Within HSE12, Sr substituting for La (6-fold site) in La3Pt9AlB2 (P-3m1) (1 in 6) is found to have a density of states within about 0.4 eV of the Fermi level of 0.133 states/eV per atom.
orthorhombic Ag1 Ga2 Pd6 (No. 69) was studied in hybrid DFT (HSE06), where its density of states within about 0.4 eV of the Fermi level equals 0.262 states/eV per atom.
Ag12In3Sn (Fmmm) was studied in hybrid DFT (HSE06), where its density of states within about 0.4 eV of the Fermi level equals 0.266 states/eV per atom.
monoclinic Ag8 Sr19 Y1 Zn4 (No. 8) was studied in DFT (PBEsol), where its density of states within about 0.4 eV of the Fermi level equals 0.843 states/eV per atom.